First-principles data

Q: What does r²SCAN give for Cu<sub>3</sub>SbSe<sub>3</sub> (space group R-3, #148)?
A: The ε<sub>∞</sub> (r2SCAN) is 16.05.

Task: estimate the r²SCAN result for Ba<sub>3</sub>HfSn<sub>2</sub>O<sub>9</sub> (space group P-3m1, #164).
Answer: ε<sub>∞</sub> (r2SCAN) 4.23

Task: estimate the r²SCAN result for PbCO<sub>3</sub> (lead(II) carbonate) (space group P2<sub>1</sub>3, #198).
Answer: ε<sub>∞</sub> (r2SCAN) 2.93

Q: What does r²SCAN give for CaBi<sub>2</sub>Se<sub>4</sub> (space group R-3m, #166)?
A: The ε<sub>∞</sub> (r2SCAN) is 10.93.